Compound & Case & Functional & Remark & Lowest-formation-energy charge state with the Fermi level at the valence band edge of amorphous InGaZn$_{4}$O$_{7}$ [e] & Defect charge state with the Fermi level at the conduction band edge of amorphous InGaZn$_{4}$O$_{7}$ [e] \\
\hline
oxygen interstitial near the heterointerface of an amorphous Al$_{2}$O$_{3}$ film on amorphous InGaZn$_{4}$O$_{7}$ & interface #2, 0.6 Å into a-InGaZn$_{4}$O$_{7}$, bonds: In ×1, O ×1, Zn ×1 for charge 0 and Al ×1, In ×2, Zn ×1 for charge -2 & HISS & one site in one model; shallow levels aren't counted & 0.00 & -2 \\